Simulation summary

Crystal  Symmetry  Functional  Result
Mg2Ni3IrSi4  P-4m2  DFT-r2SCAN  magnitude of the Ir quadrupole coupling constant 166 MHz; highest-frequency Ir NQR line 83.2 MHz
SrAu2P  I-4m2  DFT-r2SCAN  magnitude of the Au quadrupole coupling constant 608 MHz; highest-frequency Au NQR line 319 MHz
monoclinic CsAuI2  C2/m  r²SCAN+rVV10  magnitude of the Au quadrupole coupling constant 502 MHz; highest-frequency Au NQR line 254 MHz
trigonal Ni2IrSb6  P-31m  DFT-r2SCAN  magnitude of the Ir quadrupole coupling constant 78.9 MHz; highest-frequency Ir NQR line 39.4 MHz
tetragonal SrAu4Ge3  P4/mmm  DFT-r2SCAN  magnitude of the Au quadrupole coupling constant 128 MHz; highest-frequency Au NQR line 65.6 MHz
monoclinic CsAuTl  P21/c  DFT-r2SCAN  magnitude of the Au quadrupole coupling constant 228 MHz; highest-frequency Au NQR line 127 MHz
tetragonal Cu2IrGa  P4/mmm  DFT-r2SCAN  magnitude of the Ir quadrupole coupling constant 359 MHz; highest-frequency Ir NQR line 179 MHz
orthorhombic SrAuIn4  Pmma  DFT-r2SCAN  magnitude of the Au quadrupole coupling constant 231 MHz; highest-frequency Au NQR line 122 MHz